At the r²SCAN on HSE06 geometries level, interstitial Mo in monoclinic HfO2 (space group P21/c) (charge -1, spin 1/2, about C1 symmetry, nucleus: Hf with 7 O at 2.12 to 2.27 Å and 1 Mo at 2.53 Å, 2.53 Å from the atom with the most spin) (remark: hardly checked against measurements for such a metal; the isotropic part lacks core polarization) shows a ¹⁷⁷Hf isotropic hyperfine parameter a_iso of 7.71 MHz and an axial part (A∥ − A_iso)/2 of the ¹⁷⁷Hf hyperfine tensor of -0.62 MHz.

At the r²SCAN on HSE06 geometries level, a Zr vacancy in monoclinic hafnium zirconate (space group #7) (polar orthorhombic phase, Hf and Zr in alternate (001) planes, charge -1, spin 1/2, about C1 symmetry, nucleus: Hf with 7 O at 2.05 to 2.32 Å, 4.18 Å from the atom with the most spin) (remark: the state is in doubt; the isotropic part lacks core polarization) shows a ¹⁷⁷Hf isotropic hyperfine parameter a_iso of 1.49 MHz and an axial part (A∥ − A_iso)/2 of the ¹⁷⁷Hf hyperfine tensor of 0.26 MHz.